Calculated properties

CsLuTe₂ (R3̄m, rhombohedral), (112̄0) facet, 8.8 Å film
functional: LDA
remark: doubtful: it includes the strain energy of another functional's geometry
surface energy: 0.5 J/m2

Hägg carbide χ-Fe₅C₂, (001) facet, 4.9 Å film
functional: HSE06
remark: doubtful: it includes the strain energy of another functional's geometry
surface energy: 1.9 J/m2

CsLiCdTe₂ (I4̄m2, tetragonal), (100) facet, 9.2 Å film
functional: r2SCAN
surface energy: 0.3 J/m2

WCu4Al3 (P4/mmm), (110) surface, 9.7 Å film
functional: PBEsol
surface energy: 1.6 J/m2

MgCu2Zn4 (I4/mmm), (100) surface, 9.5 Å film
functional: HSE12s
remark: doubtful: it includes the strain energy of another functional's geometry
surface energy: 1.1 J/m2

YScIr (Pnma, orthorhombic), (010) facet, 12.7 Å film
functional: HISS
remark: doubtful: it includes the strain energy of another functional's geometry
surface energy: 1.3 J/m2

CdHgSSe (Pmn2₁, orthorhombic), (100) facet, 4.2 Å film
functional: PET-OMAD-S (machine-learned potential)
surface energy: 0.2 J/m2

Cu2SnTe3 (Imm2), (010) surface, 19.3 Å film
functional: WC
surface energy: 0.4 J/m2

Cu5Al2Si (I4/mmm), (100) surface, 3.8 Å film
functional: HSE06
remark: doubtful: it includes the strain energy of another functional's geometry
surface energy: 1.3 J/m2

Au₄In (I4/m, tetragonal), (100) facet, 13.2 Å film
functional: LDA
remark: doubtful: it includes the strain energy of another functional's geometry
surface energy: 1.1 J/m2

Ba2Ag (Pnma), (010) surface, 7.1 Å film
functional: PET-MAD-S 1.6 (machine-learned potential)
surface energy: 0.4 J/m2

Ba₂ScO₄ (I4/mmm, tetragonal), (001) facet, 19.8 Å film
functional: LDA
remark: doubtful: it includes the strain energy of another functional's geometry
surface energy: 0.6 J/m2

La₆NSe₃S₂ (C2/m, monoclinic), (010) facet, 6.1 Å film
functional: PET-OMAD-S (machine-learned potential)
surface energy: 0.8 J/m2

BaAlSnH (P3m1, trigonal), (112̄0) facet, 4.6 Å film
functional: LDA
remark: doubtful: it includes the strain energy of another functional's geometry
surface energy: 0.9 J/m2

HgGa₂Se₂ (C2/m, monoclinic), (010) facet, 5.6 Å film
functional: LDA
remark: doubtful: it includes the strain energy of another functional's geometry
surface energy: 0.7 J/m2

CuIrS2 (P2/m), (100) surface, 5.9 Å film
functional: PBEsol
surface energy: 1.0 J/m2

SrCuGe (I41md), (110) surface, 6.1 Å film
functional: r2SCAN+D3(BJ)
surface energy: 1.1 J/m2

Sc5Ni4Zn (P4/mmm), (101) surface, 12.4 Å film
functional: r2SCAN
surface energy: 1.9 J/m2

Sc₃Ru₂Pt (P4/mmm, tetragonal), (101) facet, 12.2 Å film
functional: MACE-MPA-0 (machine-learned potential)
surface energy: 2.0 J/m2

WPd₄Au (Pmmm, orthorhombic), (110) facet, 6.8 Å film
functional: r2SCAN
surface energy: 1.6 J/m2

BSi₂As (I4̄2d, tetragonal), (110) facet, 9.0 Å film
functional: vdW-DF3-opt2
remark: doubtful: it includes the strain energy of another functional's geometry
surface energy: 1.7 J/m2

RuRh₂ (I4/mmm, tetragonal), (001) facet, 17.0 Å film
functional: PET-OMAD-S (machine-learned potential)
surface energy: 2.4 J/m2

CoNi₂ (Immm, orthorhombic), (001) facet, 7.3 Å film
functional: HSE06
remark: doubtful: it includes the strain energy of another functional's geometry
surface energy: 2.0 J/m2

Ti₅In₂Bi (I4/mmm, tetragonal), (100) facet, 6.3 Å film
functional: PET-OMat-S (machine-learned potential)
surface energy: 1.1 J/m2

TaWAu (P4/nmm, tetragonal), (100) facet, 4.9 Å film
functional: r2SCAN+SOC
surface energy: 2.8 J/m2

Ta₂Au (Fmmm, orthorhombic), (100) facet, 9.1 Å film
functional: HSE06
remark: doubtful: it includes the strain energy of another functional's geometry
surface energy: 2.5 J/m2

V₅WRu₄ (P4/mmm, tetragonal), (110) facet, 4.2 Å film
functional: PBEsol
surface energy: 2.8 J/m2

Fe₂Pd₆Cu (Fmmm, orthorhombic), (001) facet, 11.6 Å film
functional: r2SCAN
surface energy: 1.8 J/m2

CaHg₂ (P6/mmm, hexagonal), (112̄0) facet, 7.3 Å film
functional: PBEsol
surface energy: 0.8 J/m2

VS (Pnma), (110) surface, 5.5 Å film
functional: PBEsol
surface energy: 1.4 J/m2

KNa2P (Pmmn), (010) surface, 6.4 Å film
functional: PBEsol+D3(BJ)-ATM
surface energy: 0.5 J/m2

Sr2Ag (C2/m), (001) surface, 15.0 Å film
functional: PBEsol
surface energy: 0.5 J/m2